crystal & space group & case & theory & density of states within about 0.2 eV of the Fermi level [states/eV per atom] & energy relative to the unstrained cell [meV/atom] & mean in-plane stress, positive in tension [GPa] \\
\hline
trigonal InLuY$_{2}$Mg$_{2}$ & P-3m1 & +1.5% equibiaxial strain in (0001) & DFT-HSE06 & 0.572 & 5.080 & 1.968 \\